compound & symmetry & theory & result & lab value \\
\hline
IrCuAl2 & Cmme & r²SCAN & density 9.68 g/cm³; energy above competing phases -40 meV/atom; cohesive energy 5.27 eV/atom; states at Fermi level 0.08 per eV per atom & - \\
TlOF & Fddd & PBE & density 9.22 g/cm³; energy above competing phases 28 meV/atom; cohesive energy 3.25 eV/atom; states at Fermi level 0.02 per eV per atom & TlOF (cubic, I213): density = 9.9 g/cm³ \\
KNaFe2O4 & P2_1 & PBE & density 3.29 g/cm³; energy above competing phases 7 meV/atom; cohesive energy 4.55 eV/atom & - \\
KVBr3 & P63/mmc & r²SCAN & density 3.70 g/cm³; energy above competing phases 3 meV/atom; cohesive energy 3.48 eV/atom & - \\
CsCoVF6 & Imma & r2SCAN+U & density 4.15 g/cm³; energy above competing phases -16 meV/atom & - \\
Zn5TeSe4 & I-4m2 & r²SCAN & density 5.36 g/cm³; energy above competing phases 15 meV/atom; cohesive energy 2.75 eV/atom & - \\
Br & Cmcm & r2SCAN+D3 & density 4.16 g/cm³; energy above competing phases -13 meV/atom & Br2 (orthorhombic, Cmce): density = 4.1 g/cm³ \\
Cu2ScInS4 & I-42m & r²SCAN & density 4.10 g/cm³; energy above competing phases 83 meV/atom; cohesive energy 4.24 eV/atom & - \\
MnPtIn & P6_3/mmc & r²SCAN & density 11.61 g/cm³; energy above competing phases 95 meV/atom; cohesive energy 4.26 eV/atom; states at Fermi level 0.32 per eV per atom & - \\
VWMn2 & Fm-3m & PBE & density 11.27 g/cm³; energy above competing phases 83 meV/atom; cohesive energy 5.48 eV/atom; states at Fermi level 0.94 per eV per atom & - \\
LiSrAs & P2_13 & r²SCAN & density 3.43 g/cm³; energy above competing phases 95 meV/atom; cohesive energy 3.20 eV/atom & - \\
Bi2O2S & Pnnm & optB86b-vdW & density 9.01 g/cm³ & - \\
Cs3Li2In3Br12 & P-4m2 & r²SCAN & density 4.43 g/cm³; energy above competing phases 30 meV/atom; cohesive energy 2.89 eV/atom & - \\
LiMn2AlTe4 & I-42m & r2SCAN+rVV10 & density 4.69 g/cm³; energy above competing phases 87 meV/atom; cohesive energy 3.40 eV/atom & - \\
LaRh & Fm-3m & PBE & density 8.01 g/cm³; energy above competing phases 125 meV/atom; cohesive energy 5.57 eV/atom; states at Fermi level 0.17 per eV per atom & - \\
Sr3Ni2O6 & C2/m & r2SCAN+U & density 5.44 g/cm³; energy above competing phases 49 meV/atom; states at Fermi level 0.15 per eV per atom & - \\